{"compound": "Ti₂W₅", "space_group": "No. 69", "system": "+0.75% uniaxial strain along [001]", "method": "PET-MAD-S 1.6 (machine-learned potential)", "cell volume per atom [A^3/atom]": 16.1}
{"compound": "Rh2NiCu", "space_group": "Cm", "system": "-0.75% uniaxial strain along [100]", "method": "DFT (LDA)", "cell volume per atom [A^3/atom]": 12.0}
{"compound": "KMnH3", "space_group": "Pm-3m", "system": "spins alternating (111) planes", "method": "DFT-PBEsol", "cell volume per atom [A^3/atom]": 11.6}
{"compound": "AlB2", "space_group": "P6/mmm", "system": "-1.5% biaxial strain in the (0001) plane", "method": "DFT-PBEsol", "cell volume per atom [A^3/atom]": 8.2}